{"compound": "antiperovskite Sc3AlC", "space_group": "Pm-3m", "method": "DFT-r2SCAN", "signed spin polarisation of the current (majority +, minority −) [%]": 0.0}
{"compound": "VNbB4", "space_group": "P6/mmm, #191", "method": "DFT-r2SCAN", "signed spin polarisation of the current (majority +, minority −) [%]": 0.0, "smallest principal plasma frequency [eV]": 6.41, "ħω_p (largest principal component) [eV]": 6.58, "ρλ figure of merit [10⁻¹⁶ Ω m²]": 7.4, "ρ0λ along the optimal transport axis [10⁻¹⁶ Ω m²]": 7.2, "ρ0λ along the worst transport axis [10⁻¹⁶ Ω m²]": 7.7}
{"compound": "Nb2PdSe5", "space_group": "C2/m, #12", "method": "r²SCAN+rVV10", "signed spin polarisation of the current (majority +, minority −) [%]": 0.0, "root-mean-square band velocity at EF [10⁵ m/s]": 1.62, "smallest principal plasma frequency [eV]": 0.93, "ρλ figure of merit [10⁻¹⁶ Ω m²]": 86.2, "ρ0λ along the optimal transport axis [10⁻¹⁶ Ω m²]": 75.6, "ρ0λ along the worst transport axis [10⁻¹⁶ Ω m²]": 102.4}
{"compound": "GaV3Nb2", "space_group": "Amm2, #38", "method": "DFT-r2SCAN", "signed spin polarisation of the current (majority +, minority −) [%]": 0.0, "smallest principal plasma frequency [eV]": 1.58, "ħω_p (largest principal component) [eV]": 2.87, "ρλ figure of merit [10⁻¹⁶ Ω m²]": 23.0, "ρ0λ along the optimal transport axis [10⁻¹⁶ Ω m²]": 14.7, "ρ0λ along the worst transport axis [10⁻¹⁶ Ω m²]": 43.5}